DFT results

We ran rev-vdW-DF2 on the reaction Ru(C2H5)Cp(CO)2* → RuCp(CO)2* + C2H5* on Ru(10-11) and found that its ν_imag of the transition state (magnitude, slab frozen) is 332 cm^-1 and its E_ZPE(TS) − E_ZPE(IS) is -0.02 eV.